compound; symmetry; case; functional; remark; result
CaZn2Ga3; P6/mmm; -; DFT-LDA; -; electronic density of states near the Fermi level (within about 0.4 eV) 0.341 states/eV per atom
Ta5Sn; Cmmm; -; r2SCAN+SOC; -; average volume per atom 18.4 Å³ per atom
full-Heusler Ni2SnTi; -; (110) facet, 8.5 Å thick layer; r2SCAN+rVV10; -; surface energy γ 1.82 J/m^2
BPd2; Pnnm, No. 58; (010) facet, 7.6 Å thick layer; SG4; doubtful; electronic density of states near the Fermi level (within about 0.2 eV) 0.323 states/eV per atom
AgBrCl2ILiTl2; Pmm2, No. 25; -; BEEF-vdW; doubtful; directionally averaged hole effective mass (harmonic mean) 0.589 mₑ
perovskite NaO3Os; -; (100) facet, 8.0 Å thick layer; HSEsol+SOC; doubtful: it includes the strain energy of another functional's geometry; surface energy γ 1.35 J/m^2
diaboleite (Cl2CuH4O4Pb2); -; Se substituting for Cl (SeCl) (1-fold site), 1-in-4 replacement; MACE-MPA-0 (machine-learned potential); -; substitution energy E_sub 2.09 eV
K2S2O5; P21/m; -; HISS; -; "calculated maximum bandgap in the neighbourhood of the Fermi energy 5.398 eV; calculated energy gap between occupied and unoccupied states 5.398 eV"